{"formula": "LiNbO3-type LiO3Ta", "case": "neutral O self-interstitial (O_i), 40-atom cell", "xc": "PBEsol", "maximum atomic displacement in the host lattice [Å]": 0.756}
{"formula": "NbP2Ta", "sg": "Pc, #7", "xc": "PET-OMat-S (machine-learned potential)", "Hill shear modulus [GPa]": 112.4, "aggregate Young's modulus Y (VRH) [GPa]": 283.5, "ν_VRH": 0.261, "longitudinal acoustic velocity (polycrystalline average) [km s⁻¹]": 6.322, "v_t (polycrystal) [km s⁻¹]": 3.596, "Debye temperature derived from elastic moduli [K]": 472.0}
{"formula": "Mo4Ta", "sg": "I4/m, #87", "case": "Hf atom occupying a Ta lattice site (Hf_Ta), 1 in 5", "xc": "LDA", "remark": "doubtful", "energy of substitution [eV]": 0.10}
{"formula": "Cu2As", "sg": "P4/nmm", "case": "(100) surface, 9.4 Å film", "xc": "r²SCAN+rVV10", "electronic DOS in a window of about ±0.2 eV centered on the Fermi energy [states/eV per atom]": 0.296}
{"formula": "Sn4P3", "sg": "R-3m", "case": "(10-11) surface, 6.9 Å film", "xc": "PET-OMat-S (machine-learned potential)", "E_surf [J/m2]": 0.48}
{"formula": "CuV2O6", "sg": "P-1", "case": "(100) surface, 10.4 Å film", "xc": "PBEsol", "electron affinity (EA) [eV]": 6.26}
{"formula": "N5Ti3Zr2(001) slab", "sg": "C2/m, #12", "case": "19.5 Å film", "xc": "PBEsol", "E_surf [J/m2]": 2.16}
{"formula": "InS3Sc", "sg": "P63/mmc, #194", "case": "neutral S vacancy defect (Vac_S) (4-fold site), 30-atom cell, from the pure elements", "xc": "SevenNet-0 (machine-learned potential)", "formation energy [eV]": 0.83}